Simulation summary

## glassy InGaZnO₄, O atom (bonded to 1 In, 1 Ga and 1 Zn; to 1 In, 1 Ga and 2 Zn without the defect; 3.89 Å from the defect) at an O vacancy holding one H (charge -1; as H on metal; the missing O was bonded to 1 In, 1 Ga and 2 Zn; nearest metals Zn at 1.9 Å, Zn at 2.1 Å, In at 2.7 Å, Ga at 2.7 Å and Zn at 3.1 Å)
HSE06 on r2SCAN geometries results
remark: such values missed their lab check; a learned potential made the glass; metals trap two of the electrons, and in HSE06 such forms are almost never as stable as charge +1
C_Q(¹⁷O): 3.87 MHz

## gaseous SiH(CF3), name: hydrido(trifluoromethyl)silicon
ωB97M-V//ωB97X-D3(BJ) results
remark: not checked against measurements
vertical IE: 10.04 eV
adiabatic ionisation energy: 9.53 eV
vertical electron affinity: 1.52 eV
vertical detachment energy (VDE) of the anion: 1.72 eV

## (010) 180° domain wall in orthorhombic Pca21 Hf₀.₅Zr₀.₅O₂, with the tetragonal pattern kept and the polar layers shifted by half a cell, cations ordered in planes that alternate along c, at -3% biaxial strain across the polar axis
r²SCAN results
remark: not checked against measurements
domain wall formation energy (DWE): 390.5 mJ/m²
areal energy barrier for the whole domain wall to move by one step, oxygen not leaving its cation tetrahedron: 73.8 mJ/m²
cross-wall polarization change (O staying in its cation tetrahedron): 124.7 μC cm⁻²

## Si₄₀C₄₄H₆₀ model of a-SiC:H at 42 at% H, reaction Si-H + H2 → Si-H + H2 of one molecule with one Si-H bond, r(Si–H) = 1.47 Å, one bond selected for low ETS, attacked Si CN = 1 (H) + 3 (C), leaving H CN = 1 (Si)
transition-state theory on r2SCAN+rVV10 results
remark: not checked against measurements; the glass is a bond-switching model; other bonds change too; may be several orders of magnitude too high; no tunnelling or back reaction
log10 of the first-order rate constant in s⁻¹ at 25 °C for a molecule adjacent to the bond: -26.9
log10(r/s⁻¹) for the per-bond rate r at 25 °C and an equilibrium gas pressure of 1 bar: -33.2